{"formula": "hexagonal ScHfPt4In2", "sg": "P-6m2", "case": "tungsten substituting for hafnium, sublattice concentration 1/4", "xc": "DFT (r2SCAN)", "substitution energy E_sub [eV]": 3.61}
{"formula": "μ-Ta6Co7", "case": "nickel substituting for cobalt (6-fold site), sublattice concentration 1/28", "xc": "hybrid DFT (HSE06)", "substitution energy E_sub [eV]": -0.84}
{"formula": "trigonal Sn3Ge8Si", "sg": "P3m1", "case": "phosphorus substituting for germanium (site 4 of 8), sublattice concentration 1/24", "xc": "DFT (LDA)", "remark": "doubtful: it includes the strain energy of another functional's geometry", "substitution energy E_sub [eV]": 0.01}
{"formula": "chalcopyrite AgGaSe2", "sg": "I-42d", "case": "Cd substituting for Ag, 1 in 8", "xc": "DFT-PBEsol", "substitution energy E_sub [eV]": 0.17}
{"formula": "TaW2MoN4", "sg": "P-6m2", "case": "O substituting for N (next to 3 Mo and 3 W), 1 in 16", "xc": "rMS-RPBEl", "remark": "doubtful: it includes the strain energy of another functional's geometry", "substitution energy E_sub [eV]": -0.43}
{"formula": "Ti2InN", "sg": "R3m", "case": "O substituting for N, 1 in 7", "xc": "DFT (LDA)", "remark": "doubtful: it includes the strain energy of another functional's geometry", "substitution energy E_sub [eV]": -0.89}
{"formula": "tetragonal dihafnium silicide", "sg": "I4/mcm", "case": "gold substituting for silicon, sublattice concentration 1/8", "xc": "r2SCAN+D3(BJ)-ATM", "substitution energy E_sub [eV]": 1.93}
{"formula": "orthorhombic MoVSe4", "sg": "Pmma", "case": "bismuth substituting for selenium (next to 1 Mo and 2 V), sublattice concentration 1/16", "xc": "DFT (r2SCAN)", "remark": "doubtful: it includes the strain energy of another functional's geometry", "substitution energy E_sub [eV]": 1.80}